Calculated properties

Y2O3 in P21/m | r2SCAN+rVV10 (remark: doubtful: it includes the strain energy of another functional's geometry) | energy relative to the Ia-3 structure 65.57 meV/atom
La2O3 in P6/mmm, started as P321 | MACE-MPA-0 (machine-learned potential) | energy relative to the Ia-3 structure 265.2 meV/atom
orthorhombic In2O3 in Pnma | SCAN (remark: doubtful: it includes the strain energy of another functional's geometry) | energy relative to the Ia-3 structure 223.0 meV/atom